Calculations on Na3AgS2 (space group Ibam) (ion: Na, by: vacancy) with the learned potential PET-MAD (on structures that it relaxed and DFT didn't) yield a vacancy-mediated Na migration barrier (MLIP) of 0.26 eV and a Na vacancy migration barrier for 3D diffusion (machine-learning potential) of 0.46 eV.